DFT results

shorted FeCAP made of (001)-oriented Pca21 ZrO2 and (111)-oriented, titanium-terminated TiN electrodes, 8 cation planes thick, rock-salt TiN strained to fit the film, abrupt single-domain model, polarization counted from cubic fluorite, with 1/2 F added for each outermost cation at its top interface, polarized away from the top interface, planes counted from the interface that the polarization points away from / r²SCAN+rVV10 (remark: not checked against measurements) / avg. cation Bader charge, cation plane no. 1 2.40 e / avg. cation Bader charge, cation plane no. 2 2.68 e / avg. cation Bader charge, cation plane no. 3 2.68 e / avg. cation Bader charge, cation plane no. 4 2.68 e / avg. cation Bader charge, cation plane no. 5 2.68 e / avg. cation Bader charge, cation plane no. 6 2.67 e
orthorhombic (Pca2_1) ZrO2(111) ferroelectric capacitor with Ru(0001) electrodes at zero bias, 6 cation planes thick, hcp Ru strained to fit the film, abrupt single-domain model, polarization counted from cubic fluorite, with 1/2 O added and 1/2 H added for each outermost cation at its top interface, polarized away from the top interface, planes counted from the interface that the polarization points away from / r²SCAN+rVV10 (remark: not checked against measurements) / avg. cation Bader charge, cation plane no. 1 2.66 e / avg. cation Bader charge, cation plane no. 2 2.69 e / avg. cation Bader charge, cation plane no. 3 2.68 e / avg. cation Bader charge, cation plane no. 4 2.68 e / avg. cation Bader charge, cation plane no. 5 2.68 e / avg. cation Bader charge, cation plane no. 6 2.53 e
tetragonal BaTiO3(001) thin film (space group P4mm) with platinum (001) top and bottom electrodes shorted together, 17 cation planes thick, ending in BaO, fcc Pt strained to fit the film, abrupt single-domain model, with La in place of all the outermost cations at its top interface, polarized away from the top interface, planes counted from the interface that the polarization points away from / r²SCAN+rVV10 (remark: not checked against measurements) / avg. cation Bader charge, cation plane no. 1 2.06 e / avg. cation Bader charge, cation plane no. 2 2.29 e / avg. cation Bader charge, cation plane no. 3 1.56 e / avg. cation Bader charge, cation plane no. 4 2.29 e / avg. cation Bader charge, cation plane no. 5 1.56 e / avg. cation Bader charge, cation plane no. 6 2.28 e
a shorted capacitor of wurtzite Ga0.67Sc0.33N (0001) between Cu(111) electrodes, 8 cation planes thick, ordered alloy with zigzag chains of the rarer cation, fcc Cu strained to fit the film, abrupt single-domain model, planes counted from the interface that the polarization points away from / r²SCAN+rVV10 (remark: not checked against measurements) / avg. cation Bader charge, cation plane no. 1 1.67 e / avg. cation Bader charge, cation plane no. 2 1.69 e / avg. cation Bader charge, cation plane no. 3 1.70 e / avg. cation Bader charge, cation plane no. 4 1.70 e / avg. cation Bader charge, cation plane no. 5 1.70 e / avg. cation Bader charge, cation plane no. 6 1.69 e
a shorted capacitor of wurtzite Al0.67Sc0.33N (0001) between Ti-ended TiN(111) electrodes, 8 cation planes thick, ordered alloy with zigzag chains of the rarer cation, rock-salt TiN strained to fit the film, abrupt single-domain model, polarized from bottom to top, with one added N atom in the layer of cation plane 7 from the bottom, one per 55 Å², neutral cell, planes counted from the interface that the polarization points away from / r²SCAN+rVV10 (remark: not checked against measurements; the electrode is strained by up to 5.6%; the defect may be spread over several sites) / avg. cation Bader charge, cation plane no. 1 2.14 e / avg. cation Bader charge, cation plane no. 2 2.23 e / avg. cation Bader charge, cation plane no. 3 2.23 e / avg. cation Bader charge, cation plane no. 4 2.23 e / avg. cation Bader charge, cation plane no. 5 2.23 e / avg. cation Bader charge, cation plane no. 6 2.22 e
RuAl(110)/FE-Hf0.5Zr0.5O2(001) (Pca2_1)/RuAl(110) junction at zero bias (short circuit), 8 cation planes thick, ordered alloy, CsCl-type RuAl strained to fit the film, abrupt single-domain model, polarization counted from cubic fluorite, with 1/2 O removed and 1/2 F added for each outermost cation at its top interface, polarized away from the top interface, planes counted from the interface that the polarization points away from / r²SCAN+rVV10 (remark: not checked against measurements) / avg. cation Bader charge, cation plane no. 1 2.49 e / avg. cation Bader charge, cation plane no. 2 2.67 e / avg. cation Bader charge, cation plane no. 3 2.67 e / avg. cation Bader charge, cation plane no. 4 2.67 e / avg. cation Bader charge, cation plane no. 5 2.67 e / avg. cation Bader charge, cation plane no. 6 2.67 e
orthorhombic (Pca2_1) HfO2(001) ferroelectric capacitor with Mo(110) electrodes at zero bias, 8 cation planes thick, bcc Mo strained to fit the film, abrupt single-domain model, polarization counted from cubic fluorite, with 1/2 O added and 1/2 H added for each outermost cation at its top interface, polarized toward the top interface, planes counted from the interface that the polarization points away from / r²SCAN+rVV10 (remark: not checked against measurements) / avg. cation Bader charge, cation plane no. 1 2.44 e / avg. cation Bader charge, cation plane no. 2 2.66 e / avg. cation Bader charge, cation plane no. 3 2.66 e / avg. cation Bader charge, cation plane no. 4 2.66 e / avg. cation Bader charge, cation plane no. 5 2.66 e / avg. cation Bader charge, cation plane no. 6 2.66 e
orthorhombic (Pca2_1) Hf0.5Zr0.5O2(001) ferroelectric capacitor with W(110) electrodes at zero bias, 8 cation planes thick, ordered alloy, bcc W strained to fit the film, single domain, polarization counted from cubic fluorite, with Ga in place of all the outermost cations and 1/2 O removed for each outermost cation at its top interface, polarized toward the top interface, planes counted from the interface that the polarization points away from / r²SCAN+rVV10 (remark: not checked against measurements; an interface reacted) / avg. cation Bader charge, cation plane no. 1 2.45 e / avg. cation Bader charge, cation plane no. 2 2.67 e / avg. cation Bader charge, cation plane no. 3 2.67 e / avg. cation Bader charge, cation plane no. 4 2.68 e / avg. cation Bader charge, cation plane no. 5 2.67 e / avg. cation Bader charge, cation plane no. 6 2.67 e